Task: estimate the AM05 result for a neutral vacancy on the cobalt sublattice (V_Co) (site 2 of 2) in NbW2MoCo8 (P-4m2, no. 115) (24-atom cell).
Answer: electronic DOS in a window of about ±0.4 eV centered on the Fermi energy 1.679 states/eV per atom, spin polarization near EF -8.38 %, net magnetic moment of the simulation cell (spin only) 6.697 μ_B and maximum local spin moment 0.736 μ_B

Task: estimate the DFT-r2SCAN result for silver on the platinum site (Ag_Pt) in fluorite-type PtAl2 (1 in 8).
Answer: electronic DOS in a window of about ±0.4 eV centered on the Fermi energy 0.365 states/eV per atom

Q: What does r²SCAN+rVV10 give for manganese on the niobium site (Mn_Nb) (12-fold site) in Nb3B2 (P4/mbm, no. 127) (2.78% Mn)?
A: The electronic DOS in a window of about ±0.4 eV centered on the Fermi energy is 0.297 states/eV per atom.

Q: What does SOGGA give for YMnAlS4 (Imma) (remark: not the ground state)?
A: The electronic DOS in a window of about ±0.4 eV centered on the Fermi energy is 0.172 states/eV per atom, the spin polarization near EF is 61.16 % and the maximum local spin moment is 4.199 μ_B.

Task: estimate the vdW-DF2 result for Nb3Al8 (C2/m, no. 12).
Answer: electronic DOS in a window of about ±0.4 eV centered on the Fermi energy 0.411 states/eV per atom

Task: estimate the DFT-PBEsol result for a neutral vacancy on the gold sublattice (V_Au) (7-fold site) in Au4In2Sb (P21/m, no. 11) (28-atom cell).
Answer: electronic DOS in a window of about ±0.4 eV centered on the Fermi energy 0.407 states/eV per atom

Q: What does r²SCAN+SOC give for a neutral Cu-on-Au antisite (next to 1 Au, 1 Cu and 6 Sn) in CoAu2CuSn4 (P3m1) (32-atom cell)?
A: The electronic DOS in a window of about ±0.4 eV centered on the Fermi energy is 0.453 states/eV per atom.

Q: What does DFT (LDA) give for oxygen on the nitrogen site (O_N) (site 2 of 2) in Mo4N3 (Imm2, no. 44) (16.7% O)?
A: The electronic DOS in a window of about ±0.4 eV centered on the Fermi energy is 0.442 states/eV per atom.

Task: estimate the r²SCAN-L result for Hf substituting for Nb in NbAu2 (P6/mmm) (1 in 9).
Answer: electronic DOS in a window of about ±0.4 eV centered on the Fermi energy 0.371 states/eV per atom

Q: What does rVV10 give for silicon on the antimony site (Si_Sb) (6-fold site) in YSb4Te7 (P-3m1, no. 164) (1 in 12) (remark: doubtful)?
A: The electronic DOS in a window of about ±0.4 eV centered on the Fermi energy is 0.367 states/eV per atom.

Task: estimate the HISS result for RhGe4 (P3121, no. 152).
Answer: electronic DOS in a window of about ±0.4 eV centered on the Fermi energy 0.178 states/eV per atom

Task: estimate the DFT (LDA) result for Y8ON3 (C222).
Answer: electronic DOS in a window of about ±0.4 eV centered on the Fermi energy 0.836 states/eV per atom